| formula | space group | system | functional | result |
|---|---|---|---|---|
| Cu | #225 | substitutional-interstitial Rh-H pair (Rh on the Cu site), 108-site supercell, pair separation 3.18 Å, 3 common host neighbors, H coordinated by 6 Cu | r²SCAN | change in the relaxation volume on pairing 0.1 Å³; largest displacement of a host atom 0.05 Å; Bader charge of Rh -0.44 e; shortest Rh-Cu distance 2.54 Å; displacement of Rh off the lattice site 0.04 Å; Bader charge of H -0.27 e |
| Ru | P63/mmc | F-H pair (F off-centre on a vacant Ru site and interstitial H), 96-site supercell, 2.05 Å apart, sharing no host neighbours, F beside 3 Ru, H beside 3 Ru | r²SCAN | change in the relaxation volume on pairing -0.2 Å³; largest displacement of a host atom 0.07 Å; Bader charge of F -0.68 e; shortest F-Ru distance 2.13 Å; displacement of F off the lattice site 0.78 Å; Bader charge of H -0.16 e |
| Mo | #229 | substitutional-interstitial Mn-O pair (Mn on the Mo site), 108-site supercell, pair distance 1.88 Å, no shared host neighbors, O coordinated to 5 Mo | r²SCAN | change in the relaxation volume on pairing -2.0 Å³; largest displacement of a host atom 0.29 Å; Bader charge of Mn 0.34 e; shortest Mn-Mo distance 2.59 Å; displacement of Mn off the lattice site 0.41 Å; Bader charge of O -1.28 e |
| Co | #225 | substitutional-interstitial Cu-C pair (Cu on the Co site), 108-site supercell, pair separation 3.95 Å, 1 common host neighbor, C coordinated by 6 Co | r²SCAN | change in the relaxation volume on pairing 0.3 Å³; largest displacement of a host atom 0.12 Å; Bader charge of Cu -0.15 e; shortest Cu-Co distance 2.44 Å; displacement of Cu off the lattice site 0.02 Å; Bader charge of C -0.96 e |
| Nb | Im-3m | Ti-O pair (Ti on Nb's site and interstitial O), 108-site supercell, 3.69 Å apart, sharing 2 host neighbours, O beside 6 Nb | r²SCAN | change in the relaxation volume on pairing 0.0 Å³; largest displacement of a host atom 0.40 Å; Bader charge of Ti 0.97 e; shortest Ti-Nb distance 2.85 Å; displacement of Ti off the lattice site 0.04 Å; Bader charge of O -1.38 e |
| NiAl | Pm-3m | Cu-O pair (Cu on Ni's site and O off-centre on a vacant Ni site), CsCl type structure, 108-site supercell, 2.06 Å apart, on lattice sites 2.86 Å apart, sharing 4 host neighbours, O beside 4 Al | r²SCAN | change in the relaxation volume on pairing 0.1 Å³; largest displacement of a host atom 0.09 Å; Bader charge of Cu -1.13 e; shortest Cu-Al distance 2.39 Å; displacement of Cu off the lattice site 0.34 Å; Bader charge of O -1.74 e |